Simulation summary

amorphous InGaZnO4 (cooled at 3 K/ps), O atom (bonded to 1 In, 1 Ga and 1 Zn; 3.10 Å from the defect) at an O vacancy (charge 0; the missing O was bonded to 1 In, 1 Ga and 2 Zn; nearest metals Ga at 1.5 Å, Zn at 1.5 Å, In at 2.2 Å, Zn at 2.5 Å and Zn at 3.6 Å) by r²SCAN (remark: not checked against measurements; a learned potential made the glass; with the core hole its sign may differ) => initial-state O 1s core-level shift (CLS) from the mean O binding energy in the defect-free film -0.64 eV, change in the atom's initial-state O 1s binding energy on introducing the defect 0.02 eV
gas-phase reaction Ru(hfac)2(CO)2 → Ru(hfac)2(CO) + CO, hfac: hexafluoroacetylacetonato by a collision-limit estimate on PBE0-D3(BJ) (remark: not checked against measurements) => upper-bound log10 k(p→∞) at 200 °C, with k in s⁻¹ -1.7, upper-bound log10 k(p→∞) at 300 °C, with k in s⁻¹ 1.7, upper-bound log10 k(p→∞) at 400 °C, with k in s⁻¹ 4.1
wurtzite AlN with Zr on 12.5% of the cation sites and compensating vacancies on 4.17% of the cation sites, stress-free, one quasi-random Al40Zr6N48 cell, uniform polarization reversal through the layered hexagonal structure by r²SCAN (remark: the same calculation in r2SCAN+rVV10 missed its lab check; real films switch at far lower fields) => Ec (intrinsic, max. path slope, forward) 21.7 MV/cm, ideal coercive field from the steepest point of the switching energy profile, backward 21.4 MV/cm
cubic OsSi (space group Pm-3m), osmium vacancy by r²SCAN + dilute-defect thermodynamics (remark: not checked against measurements) => effective energy of formation of the defect at low temperature, stoichiometric crystal 0.80 eV
amorphous 1:3:2 indium-gallium-zinc oxide, O atom (bonded to 1 In and 2 Ga; 3.23 Å from the defect) at an O vacancy holding one H (charge -1; as H on metal; the missing O was bonded to 1 In and 2 Ga; nearest metals Ga at 1.5 Å, Ga at 1.7 Å, In at 2.7 Å, Zn at 3.1 Å and In at 3.5 Å) by r²SCAN (remark: not checked against measurements; a learned potential made the glass; metals trap two of the electrons, and in HSE06 such forms are almost never as stable as charge +1; without the cell's charged background, about 0.2 eV higher per unit of positive charge; with the core hole its sign may differ) => initial-state O 1s core-level shift (CLS) from the mean O binding energy in the defect-free film -0.06 eV, change in the atom's initial-state O 1s binding energy on introducing the defect -0.30 eV
amorphous Si3N4 with 4.3 NH2 and 4.3 NH per nm², reaction N-H* + MoO2Cl2 → N-MoO2Cl* + HCl at a full inhibitor layer of acetylacetone (enol) (bound by Hacac + NH2* → C5H7O2* + NH3; 3.4 per nm²), 1.16 nm² cell by rev-vdW-DF2//r²SCAN+rVV10 (remark: not checked against measurements; from a constrained structure, not a true saddle; its edge-sharing tetrahedra may be unusually reactive; one patch of a glass that a learned potential made; the slab has a lower form) => apparent activation energy relative to the separated reactants 3.05 eV, Ea from the adsorbed state 3.89 eV
parallel-plate capacitor of wurtzite-type Al0.67Sc0.33N(0001) with both Pt(001) plates grounded, tFE = 8 cation layers, ordered alloy (minority-cation zigzag chains), Pt (fcc) strained to the FE, abrupt interfaces, single domain by TASK on r²SCAN+rVV10 geometries (remark: the same calculation in HSE06 missed its lab check; the electrode is strained by up to 5.8%) => EC − EF at the interface that the polarisation points away from 2.31 eV, electron Schottky barrier height with polarization pointing toward the interface 2.52 eV, hole barrier height for polarization directed away from the interface 1.53 eV, φBp at the interface where P points from the film into the electrode 1.32 eV
charge-compensated Mg-doped tetragonal Hf0.5Zr0.5O2 (P42/nmc) with Mg on 6.25% of cation sites and vacancies on 3.12% of O sites, Hf15Zr15Mg2O62 SQS supercell, one configuration, matched to the polar phase's (111) plane at +2% biaxial strain, own lowest-energy orientation by r²SCAN+rVV10 (remark: the tetragonal cell is distorted, and is tetragonal only on average) => mean Bader charge on Mg atoms 1.77 e, mean Bader charge on Hf atoms 2.72 e, mean Bader charge on Zr atoms 2.69 e, mean Bader charge on O atoms -1.37 e